Simulation summary

crystal	symmetry	case	functional	longest Ge bond length in the first coordination shell [Å]	out-of-plane strain normal to (001) [%]
GeSi7	Cm	+1.2% biaxial strain in the (001) plane	PBEsol	2.425	-0.771